compound, system, method, remark, result
water-induced Si–Si backbond rupture in an aqueous medium at a Si(100) site modeled as SiF2-Si on an edge of a Si10 cage with H termination, "microsolvated by 3 additional waters, in pure water, associative channel", LC-ωPBE-D3(BJ)/SMD//B3LYP-D4, this method missed its lab check; the change with temperature is unreliable, log10 of the pseudo-first-order Eyring rate constant per bond in s⁻¹ at 80 °C in pure water 1.0; log10 of the pseudo-first-order Eyring rate constant per bond in s⁻¹ at 160 °C in pure water 1.7
reaction of the OH⁻ ion with Ge(SiH3)2(OH)-H (a cluster model of SiGe) in water that breaks the Ge-H bond, "3 additional explicit water molecules, 1 M etchant, associative mechanism", ωB97M-V/C-PCM//B3LYP-D4, "this method missed its lab check; the change with temperature is unreliable; rough, as its top isn't a saddle; ωB97M-V's barriers for Ge and SiGe are far above those from measured etch rates", log10 of the Eyring rate constant per bond (s⁻¹) at 80 °C and 1 M etchant -2.1
Ge–H bond cleavage in the germanium cluster model Ge(GeH3)F2-H by HF2⁻ in aqueous solution, "3 additional explicit water molecules, 1 M etchant, associative mechanism", LC-ωPBE-D3(BJ)/SMD//B3LYP-D4, this method missed its lab check; the change with temperature is unreliable; ωB97M-V's barriers for Ge and SiGe are far above those from measured etch rates, log10 of the Eyring rate constant per bond (s⁻¹) at 80 °C and 1 M etchant -6.3
"aqueous cleavage of the Si-O bond of Si(OH)-O at a corner of the prism Si6O9, on the edge between its two triangles, whose other corners bear H (a cluster model of SiO2) by F⁻", "3 additional explicit water molecules, 1 M etchant, associative mechanism", PBE0-D3(BJ)/SMD//B3LYP-D4, this method missed its lab check; the change with temperature is unreliable, log10 of the Eyring rate constant per bond (s⁻¹) at 80 °C and 1 M etchant 1.7
the aqueous cleavage of the Sc-O bond of Sc(OH)2(H2O)-OSc(OH)2(H2O) (a cluster model of Sc2O3) by HF2⁻, "3 further explicit waters, etchant at 1 mol/L, a path on which the metal first binds the new group", LC-ωPBE-D3(BJ)/SMD//B3LYP-D4, "this method missed its lab check; the change with temperature is unreliable; the metal has fewer neighbors than in many solids, so may react far more easily than its film; the metal may hold too few waters; ωB97M-V's barriers on metals are below measured ones; forms with a further bridge, which can be much lower, were left out", log10 of the Eyring rate constant per bond (s⁻¹) at 80 °C and 1 M etchant 5.1
aqueous cleavage of the Si-O bond of Si(CH3)3-OSiH3 (a cluster model of a low-k organosilicate) by water (helped by acetic acid), "adduct-free direct pathway, 1 M etchant, 3 added explicit waters", PBE0-D3(BJ)/SMD//B3LYP-D4, this method missed its lab check; the change with temperature is unreliable, log10 of the Eyring rate constant per bond (s⁻¹) at 80 °C and 1 M etchant -4.0
the aqueous cleavage of the Si-O bond of SiF3-OSiH3 (a cluster model of SiO2) by HF with H3PO4, "3 further explicit waters, etchant at 1 mol/L, its parts already together, associative path", PBE0-D3(BJ)/SMD//B3LYP-D4, this method missed its lab check; the change with temperature is unreliable, lg(k/s⁻¹) per bond from Eyring theory at 80 °C and c(preassociated etchant) = 1 mol/L 5.2; lg(k/s⁻¹) per bond from Eyring theory at 160 °C and c(preassociated etchant) = 1 mol/L 4.7
HF2⁻-induced rupture of the Si–Si bond in the model SiGeSn cluster Si(SiH3)(SnH3)(OH)-SiH3 in water, "3 additional explicit water molecules, 1 M etchant, associative mechanism", r2SCAN-D4/SMD//B3LYP-D4, "this method missed its lab check; the change with temperature is unreliable; B3LYP-D4 and ωB97M-V disagree, so the saddle may be misplaced", log10 of the Eyring rate constant per bond (s⁻¹) at 80 °C and 1 M etchant -1.7
the aqueous cleavage of the Si-Ge bond of SiH2(OH)-Ge(SiH3)3 (a cluster model of SiGe) by OH⁻, "3 further explicit waters, etchant at 1 mol/L, direct path with no adduct", PBE0-D3(BJ)/SMD//B3LYP-D4, this method missed its lab check; the change with temperature is unreliable; ωB97M-V's barriers for Ge and SiGe are far above those from measured etch rates, log10 of the Eyring rate constant per bond (s⁻¹) at 80 °C and 1 M etchant 3.2
aqueous cleavage of the P-O bond of [PH(O)(OH)-OPH(O)2]⁻ by water, "adduct-free direct route in pure H₂O, 3 explicit waters in addition to the reactants", DLPNO-CCSD(T)/CBS//B3LYP-D4 plus ωB97M-V/SMD solvation, this method missed its lab check; the change with temperature is unreliable, log10 of the pseudo-first-order Eyring rate constant per bond in s⁻¹ at 80 °C in pure water -3.2; log10 of the pseudo-first-order Eyring rate constant per bond in s⁻¹ at 160 °C in pure water -1.7
rupture of the Si–N linkage of Si(NH2)3–NHSiH3 (a molecular model of silicon nitride) by HF and H3O⁺ acting together in water, associative route in 1 M pre-associated etchant with 3 extra explicit solvent waters, LC-ωPBE-D3(BJ)/SMD//B3LYP-D4, "this method missed its lab check; the change with temperature is unreliable; probably overstates the barrier, as another protonated group would leave first; another path, with a much lower barrier, may be taken instead; ωB97M-V's Si-N barriers are far below those from measured etch rates", lg(k/s⁻¹) per bond from Eyring theory at 80 °C and c(preassociated etchant) = 1 mol/L 3.8
the aqueous cleavage of the Si-O bond of SiF3-OSiH3 (a cluster model of SiO2) by HF with H3O⁺, "3 further explicit waters, etchant at 1 mol/L, its parts already together, associative path", r2SCAN-D4/SMD//B3LYP-D4, this method missed its lab check; the change with temperature is unreliable, lg(k/s⁻¹) per bond from Eyring theory at 80 °C and c(preassociated etchant) = 1 mol/L 4.8
aqueous cleavage of the Ge-H bond of GeH(GeH3)2-H (a cluster model of germanium) by HF2⁻ with NH4⁺, "reactants plus 3 explicit H2O, preformed etchant complex conc. 1 M, direct non-adduct route", ωB97M-V/C-PCM//B3LYP-D4, this method missed its lab check; the change with temperature is unreliable; ωB97M-V's barriers for Ge and SiGe are far above those from measured etch rates, lg(k/s⁻¹) per bond from Eyring theory at 80 °C and c(preassociated etchant) = 1 mol/L -10.1
the aqueous cleavage of the Si-N bond of SiF3-NHSiH3 (a cluster model of silicon nitride) by H3PO4, "3 further explicit waters, etchant at 1 mol/L, associative path", ωB97M-V/C-PCM//B3LYP-D4, this method missed its lab check; the change with temperature is unreliable; ωB97M-V's Si-N barriers are far below those from measured etch rates, log10 of the Eyring rate constant per bond (s⁻¹) at 80 °C and 1 M etchant 6.1; log10 of the Eyring rate constant per bond (s⁻¹) at 160 °C and 1 M etchant 5.5
reaction of H2SO4 with Si(OH)3–OSi(OH)3 (model compound for SiO2) that cleaves the Si–O linkage in aqueous solution, associative route in 1 M pre-associated etchant with 3 extra explicit solvent waters, r2SCAN-D4/SMD//B3LYP-D4, this method missed its lab check; the change with temperature is unreliable, lg(k/s⁻¹) per bond from Eyring theory at 80 °C and c(preassociated etchant) = 1 mol/L 2.9; lg(k/s⁻¹) per bond from Eyring theory at 160 °C and c(preassociated etchant) = 1 mol/L 2.7
Ge-Si cleavage by aqueous HO2⁻ (O-O bond preserved) in a GeH2(SiH3)-SiH3 cluster representing SiGe, "adduct-free direct pathway, 1 M etchant, 3 added explicit waters", ωB97M-V/C-PCM//B3LYP-D4, "this method missed its lab check; the change with temperature is unreliable; rough, as its top isn't a saddle; ωB97M-V's barriers for Ge and SiGe are far above those from measured etch rates", log10 of the Eyring rate constant per bond (s⁻¹) at 80 °C and 1 M etchant -5.0
aqueous cleavage of the Si-Si bond of SiH3-SiH3 (a cluster model of silicon) by F⁻, "3 additional explicit water molecules, 1 M etchant, associative mechanism", PBE0-D3(BJ)/SMD//B3LYP-D4, this method missed its lab check; the change with temperature is unreliable, log10 of the Eyring rate constant per bond (s⁻¹) at 80 °C and 1 M etchant -2.6
oxidative attack of H2O2 on the Si–Si bond of Si(OH)3–SiH3 (a cluster representing silicon) in water, "1 further explicit water, etchant at 1 mol/L, multistep oxidation", LC-ωPBE-D3(BJ)/SMD//B3LYP-D4, this method missed its lab check; the change with temperature is unreliable, log10 of the Eyring rate constant per bond (s⁻¹) at 80 °C and 1 M etchant -5.9
wet-etch reaction in which aqueous HF2⁻ breaks the Si-Si bond of silicon modeled as a SiH(OH)2-SiH3 cluster, "3 additional explicit water molecules, 1 M etchant, associative mechanism", ωB97M-V/C-PCM//B3LYP-D4, this method missed its lab check; the change with temperature is unreliable, log10 of the Eyring rate constant per bond (s⁻¹) at 80 °C and 1 M etchant 3.4
Zr–N bond cleavage in Zr(OH)3-NH2 (a cluster model of an oxidized zirconium nitride surface) by HCl in aqueous solution, "extra explicit H2O: 3, etchant: 1 mol/L, preassociated, pathway: metal binds incoming ligand first", PBE0-D3(BJ)/SMD//B3LYP-D4, "this method missed its lab check; the change with temperature is unreliable; the metal has fewer neighbors than in many solids, so may react far more easily than its film; the metal may hold too few waters; ωB97M-V's barriers on metals are below measured ones", lg(k/s⁻¹) per bond from Eyring theory at 80 °C and c(preassociated etchant) = 1 mol/L 5.1
the aqueous cleavage of the Si-O bond of Si(OH)3-OPO(OH)2 (a cluster model of phosphosilicate glass) by HF2⁻, "3 further explicit waters, etchant at 1 mol/L, associative path", ωB97M-V/C-PCM//B3LYP-D4, this method missed its lab check; the change with temperature is unreliable, log10 of the Eyring rate constant per bond (s⁻¹) at 80 °C and 1 M etchant 7.3
"aqueous cleavage of the Zn-O bond of Zn(OH)(H2O)2-OSn(OH)3 (a cluster model of an oxide of In, Ga, Zn or Sn, such as IGZO or ITO) by H2O2 (keeping its O-O bond)", "microsolvated by 3 extra waters, 1 mol/L etchant, metal binds the entering ligand first", LC-ωPBE-D3(BJ)/SMD//B3LYP-D4, "this method missed its lab check; the change with temperature is unreliable; the metal has fewer neighbors than in many solids, so may react far more easily than its film; the metal may hold too few waters; ωB97M-V's barriers on metals are below measured ones; forms with a further bridge, which can be much lower, were left out", log10 of the Eyring rate constant per bond (s⁻¹) at 80 °C and 1 M etchant 8.6
hydrolytic Si–O bond scission by water alone in aqueous Si(OH)3-OSn(OH)3 (a molecular model of tin silicate), "microsolvated by 3 additional waters, in pure water, associative channel", r2SCAN-D4/SMD//B3LYP-D4, "this method missed its lab check; the change with temperature is unreliable; the metal has fewer neighbors than in many solids, so may react far more easily than its film; the metal may hold too few waters; forms with a further bridge, which can be much lower, were left out", log10 of the pseudo-first-order Eyring rate constant per bond in s⁻¹ at 80 °C in pure water 3.6; log10 of the pseudo-first-order Eyring rate constant per bond in s⁻¹ at 160 °C in pure water 5.2
aqueous cleavage of the Si-O bond of Si(OH)-O at a bridgehead of the cage Si(OSiH2O)3SiH (a cluster model of SiO2) by water, "microsolvated by 3 additional waters, in pure water, associative channel", r2SCAN-D4/SMD//B3LYP-D4, this method missed its lab check; the change with temperature is unreliable, log10 of the pseudo-first-order Eyring rate constant per bond in s⁻¹ at 80 °C in pure water -0.5; log10 of the pseudo-first-order Eyring rate constant per bond in s⁻¹ at 160 °C in pure water 0.1